Computed values

Task: estimate the DFT (PBEsol) result for trigonal CNV$_{2}$ in #164 (uniaxial strain ∥ [0001]: -1%).
Answer: density of states within about 0.2 eV of the Fermi level 0.796 states/eV per atom, spin polarisation near the Fermi level -7.53 %, largest spin moment on one atom 0.367 μB, energy relative to the unstrained cell 1.838 meV/atom and uniaxial stress, positive in tension -6.620 GPa

Task: estimate the PBE+SOC result for trigonal silicon carbide (SiC) in #156.
Answer: density of states within about 0.2 eV of the Fermi level 0.320 states/eV per atom